DFT results

Within Boltzmann equation in r²SCAN, HgZn2Sb3 (P21/c) (temperature: 300) is found to have a mean width of the phonons, as a share of their frequency, at 300 K by the Boltzmann equation in r2SCAN of 5.68 % and a share of the lattice thermal conductivity that is tunnelling between modes at 300 K by the Boltzmann equation in r2SCAN of 18.07 %.